Computed values

r²SCAN+rVV10 gives the Li interstitial (Li_i) in MgHfSe3 [Fddd] (remark: in a cell of 20 atoms, may include the filling of a band) a binding energy of one added Li atom of 1.19 eV and a voltage for one added Li atom of 1.19 V.
r2SCAN predicts that the Li interstitial (Li_i) in La16CuIr7O48 [P-1] has a binding energy of one added Li atom of 4.36 eV, a voltage for one added Li atom of 4.36 V, a volume that one added Li atom takes up of -1.4 Å³ and a change of the cell's net moment with one Li atom added of 0.00 μB.